First-principles data

Compound & Space group & Theory & Inverse range of the screening [Å⁻¹] \\
\hline
Ta4NaK3O12 & No. 160 & a fit to the RPA's screening (on r²SCAN's bands) & 1.37 \\